| Compound | Case | Theory | Shortest bond from adsorbate F to surface W [Å] | Shortest bond from adsorbate B to surface O [Å] | Largest change in B-F bond length on adsorption [Å] |
|---|---|---|---|---|---|
| BF₃ on O-precovered W(110) (half monolayer, threefold hollows, 2×1 periodicity) | 0.88 intact molecules per nm² | r2SCAN+rVV10 | 2.21 | 1.54 | 0.184 |